compound, symmetry, case, method, remark, energy of substitution [eV]
Mn5Si3-type Zr₅Si₃, P6₃/mcm, "Ca substitutional on Zr (15-fold site), 1/20 substitution", optB88-vdW, doubtful: it includes the strain energy of another functional's geometry, 1.01
Ga₄In₂PAs₅, Cm, "Al substitutional on In (next to 2 As and 2 P), 1/6 substitution", HSE06 hybrid DFT, doubtful: it includes the strain energy of another functional's geometry, -0.62
SiSn, I-4, "Co substituting for Si (next to 4 Si), 1 in 15", r2SCAN meta-GGA, -, 1.45
ordered Mg₀.₂Hg₀.₈Te, Cm, "Br substitutional on Te (site 5 of 5), 1/15 substitution", r2SCAN+D3(BJ)+SOC, doubtful: it includes the strain energy of another functional's geometry, -0.36
InNi₄Zr, F4̄3m, "Pd substitutional on Ni, 1/16 substitution", GGA-PBEsol, -, -0.07
In2AlN3, R3, "As substituting for N (site 2 of 4), 1 in 24", PET-OMat-S (machine-learned potential), -, 2.66
ordered PbSn₂Se₂.₅Te₀.₅, P3m1, "Sb substitutional on Sn (site 2 of 4), 1/12 substitution", HSE06 hybrid DFT, doubtful: it includes the strain energy of another functional's geometry, 1.23
γ-trititanium pentaoxide, C2/c, "F substitutional on O (site 1 of 3), 1/20 substitution", HSE06 hybrid DFT, doubtful: it includes the strain energy of another functional's geometry, 0.72